DFT results

compound & case & theory & remark & isotropic hyperfine coupling constant of ¹⁷⁷Hf [MHz] & dipolar ¹⁷⁷Hf hyperfine coupling constant T (A∥ = a$_{iso}$ + 2T) [MHz] \\
\hline
baddeleyite-type HfO$_2$ & Ti$_{Hf}$–Ca$_{Hf}$ center, charge -1, spin 1/2, about C1 symmetry, nucleus: Hf with 7 O at 2.04 to 2.21 Å, 2.17 Å from the atom with the most spin & DD-PBE0 on HSE06 geometries & this charge is never the stable one; the isotropic part lacks core polarization & -10.4 & -0.51 \\